isolated neutral Ge–Sr atom pair, lowest electronic state found, relative to the separate atoms
functional: scalar-relativistic r²SCAN
remark: not checked against measurements
potential energy of interaction with the atoms 0.7 Å apart: 601.4 eV
potential energy of interaction with the atoms 0.8 Å apart: 358.0 eV
potential energy of interaction with the atoms 0.9 Å apart: 225.9 eV
potential energy of interaction with the atoms 1 Å apart: 147.9 eV
potential energy of interaction with the atoms 1.1 Å apart: 98.50 eV
potential energy of interaction with the atoms 1.2 Å apart: 65.95 eV

amorphous indium gallium zinc oxide with an atomic ratio of In:Ga:Zn = 2:1:3, Zn atom (bonded to 5 O; 2.94 Å from the defect) at interstitial H (charge +1; as a hydroxyl; nearest metals Zn at 2.5 Å, In at 2.7 Å, In at 2.7 Å, In at 2.7 Å and Zn at 2.9 Å)
functional: HSE06 on r²SCAN geometries
remark: such values missed their lab check; a learned potential made the glass; includes a lasting rearrangement of the glass
nuclear quadrupole coupling constant C_Q of ⁶⁷Zn: 14.0 MHz

a-InZnO (In:Zn = 1:2), In atom (bonded to 5 O; 2.98 Å from the defect) at interstitial H (charge -1; as a hydroxyl; nearest metals Zn at 2.5 Å, Zn at 2.5 Å, Zn at 2.6 Å, Zn at 2.6 Å and In at 2.7 Å)
functional: HSE06 on r²SCAN geometries
remark: such values missed their lab check, which had only other elements; a learned potential made the glass; it may ionize in a larger cell; metals trap two of the electrons, and in HSE06 such forms are almost never as stable as charge +1; the sign means little, as η is near 1
C_Q(¹¹⁵In): -205 MHz

amorphous InGaZnO₄, O atom (bonded to 2 In and 2 Zn; 3.52 Å from the defect) at an O vacancy holding one H (charge +1; as H on metal; the missing O was bonded to 2 In, 1 Ga and 1 Zn; nearest metals Ga at 1.7 Å, In at 2.4 Å, Zn at 2.6 Å, In at 2.8 Å and Zn at 3.2 Å)
functional: r2SCAN
remark: not checked against measurements; a learned potential made the glass; without the cell's charged background, about 0.2 eV higher per unit of positive charge; with the core hole its sign may differ
initial-state chemical shift of the O 1s binding energy from its mean in the defect-free film: -0.10 eV
initial-state O 1s core-level shift (CLS) from the same atom's binding energy in the pristine structure: 0.14 eV

atomic O adsorbed on hydroxylated monoclinic HfO2(-111), with 2.3 terminal OH, 2.3 bridging OH and 2.3 H2O per nm², coverage 0.76 per nm²
functional: r²SCAN+rVV10
E_def,surf: 0.60 eV
interaction energy of the deformed adsorbate and surface: -3.10 eV
ΔE_c,nl on adsorption (nonlocal dispersion term): -0.12 eV
change in zero-point vibrational energy on adsorption: 0.08 eV
largest harmonic wavenumber of the adsorbed species: 913 cm^-1

bare Mo(110), ordered monolayer of the alkyne C14H26 (R-C≡CH → RCC* + ½ H2, R = dodecyl), 3.58 molecules per nm², 1 per cell
functional: optB88-vdW on rev-vdW-DF2 geometries
remark: this kind of calculation missed its lab check; such changes were mostly too negative; noisy by about 0.05 eV
WF shift vs. uncoated substrate: -0.82 eV

P4mm BaTiO₃(001) ferroelectric capacitor with SrO-terminated SrMoO₃(001) top and bottom electrodes in short circuit, 17 cation planes thick, ending in TiO2, cubic perovskite SrMoO3 strained to fit the film, abrupt single-domain model
functional: PBEsol with a finer k-mesh on r²SCAN+rVV10 geometries
remark: the same calculation in HSE06 missed its lab check; carriers spilled into the film in r2SCAN+rVV10, so barriers and fields reflect a pinned band edge, not the interface
conduction-band offset from the electrode Fermi level (P away from the interface): 0.15 eV
φ_Bn at the interface where P points from the film into the electrode: -0.26 eV
hole barrier height for polarization directed away from the interface: 1.66 eV
hole barrier Φ_h at the interface with positive bound polarization charge: 2.07 eV

GaAs [F-43m], in biaxial tension in (100), equal strains in the plane, free along its normal
functional: r2SCAN
bond distance r_Ga–As (bond with the largest elongation, ε_biaxial = 0%): 2.455 angstrom
bond distance r_Ga–As (bond with the largest elongation, ε_biaxial = 0.8%): 2.463 angstrom
bond distance r_Ga–As (bond with the largest elongation, ε_biaxial = 2%): 2.474 angstrom
bond distance r_Ga–As (bond with the largest elongation, ε_biaxial = 4%): 2.494 angstrom
bond distance r_Ga–As (bond with the largest elongation, ε_biaxial = 6%): 2.513 angstrom
bond distance r_Ga–As (bond with the largest elongation, ε_biaxial = 8%): 2.533 angstrom